Computed values

formula	symmetry	system	functional	electron affinity [eV]
(11-20) barium hexafluorotitanate surface	R-3m	11.1-Å-thick slab	DFT (PBEsol)	4.66
(10-11) InGeBr3 surface	R-3	12.2-Å-thick slab	HSEsol	3.29